Calculations on NaTl-type LiCd [Fd-3m, no. 227] with r2SCAN meta-GGA yield a near-Fermi-level density of states (DOS, window half-width ≈ 0.2 eV) of 0.315 states/eV per atom and an average Fermi velocity of 10.81 10⁵ m/s.